Within r²SCAN+rVV10, a neutral H interstitial in Rb2MnF5 in P4/mmm (32-atom cell) (remark: doubtful) is found to have a net μ_spin per cell of 0.052 μB and a largest local spin magnetic moment μ_spin of 3.838 μB.
A vanadium dopant on a Ga site in hexagonal InGaS₃ (indium gallium sulfide) in P6₁, hexagonal (substituted fraction x = 1/6) was studied in DFT-r2SCAN, where its net μ_spin per cell equals 2 μB and its largest local spin magnetic moment μ_spin equals 1.716 μB.
H_O (site 1 of 4) in beta-Ba₂O₄Ti (substituted fraction x = 1/16) was studied in PBEsol+U, where its net μ_spin per cell equals 1 μB and its largest local spin magnetic moment μ_spin equals 0.708 μB.
Within DFT-PBEsol, Ta_Zn in cubic ZnTe (zinc telluride) in F4̄3m, cubic (substituted fraction x = 1/16) (remark: doubtful: the cell isn't fully relaxed) is found to have a net μ_spin per cell of 2.25 μB and a largest local spin magnetic moment μ_spin of 1.186 μB.
V substituting for Mo in Zr2MoCu in Fm-3m (1 in 8) was studied in DFT-PBEsol (remark: doubtful), where its net μ_spin per cell equals 0.696 μB.
Neutral Mg_Ga (site 2 of 2) in tetragonal Ga₂Mg₃N₈Si₃ in P4̄, tetragonal (32-atom supercell) was studied in DFT (LDA) (remark: doubtful: the moment doesn't fit the electron count, so bands are partly filled on this k-mesh), where its net μ_spin per cell equals 0.779 μB and its largest local spin magnetic moment μ_spin equals 0.061 μB.
Within DFT-r2SCAN, neutral Ga_Te (site 2 of 3) in monoclinic ordered Ga₂Se₁.₅Te₁.₅ in Cm, monoclinic (30-atom supercell) (remark: doubtful) is found to have a net μ_spin per cell of 0.332 μB and a largest local spin magnetic moment μ_spin of 0.036 μB.
Sb_Pb in hexagonal CeAgPb intermetallic in P6₃mc, hexagonal (substituted fraction x = 1/12) was studied in DFT-r2SCAN, where its net μ_spin per cell equals 13.26 μB and its largest local spin magnetic moment μ_spin equals 1.069 μB.